DFT results

We ran PBEsol on HSE06 geometries on the La_Zr-F_O associate in monoclinic ZrO2 (charge +1, spin 1/2, on the O site with 3 Zr at a mean 2.09 Å, about C1 symmetry, nucleus: Zr with 7 O at 2.03 to 2.47 Å, 2.06 Å from the atom with the most spin) (remark: a lower, rearranged state exists) and found that its ⁹¹Zr nuclear quadrupole coupling constant (NQCC) is 28.4 MHz and its site spin magnetisation (Voronoi-cell integration) is -0.010 electrons.